r²SCAN+D3(BJ) run on ZnCaSr in P4/nmm finished: electronic density of states near the Fermi level (within about 0.2 eV) = 1.059 states/eV per atom